Simulation summary

formula & functional & remark & bond dissociation energy D_0 [eV] \\
\hline
removal of one hydrogen atom from an isolated BH$_3$(OH$_2$) molecule to leave BH$_2$(OH$_2$) & B2GP-PLYP-D3(BJ)//ωB97X-D3(BJ) & not checked against measurements & 4.31 \\